Simulation summary

compound	case	theory	remark	result
free-standing HfO2 slab (parent phase: polar orthorhombic Pca21, orientation: (100), cation layers: 6)	polar axis along [001], (2×1) surface cell, no adsorbates	r²SCAN+rVV10	not checked against measurements	mean effective coordination number CN_eff for cation plane 1 from the top surface and its counterpart from the bottom surface 4.9; mean effective coordination number CN_eff for cation plane 2 from the top surface and its counterpart from the bottom surface 6.2; mean effective coordination number CN_eff for cation plane 3 from the top surface and its counterpart from the bottom surface 6.5
a free-standing (-101) film of 12 cation layers cut from monoclinic (P21/c) ZrO2	bare	r²SCAN+rVV10	not checked against measurements	mean effective coordination number CN_eff for cation plane 1 from the top surface and its counterpart from the bottom surface 4.8; mean effective coordination number CN_eff for cation plane 2 from the top surface and its counterpart from the bottom surface 6.8; mean effective coordination number CN_eff for cation plane 3 from the top surface and its counterpart from the bottom surface 6.9; mean effective coordination number CN_eff for cation plane 4 from the top surface and its counterpart from the bottom surface 6.8; mean effective coordination number CN_eff for cation plane 5 from the top surface and its counterpart from the bottom surface 6.8; mean effective coordination number CN_eff for cation plane 6 from the top surface and its counterpart from the bottom surface 6.7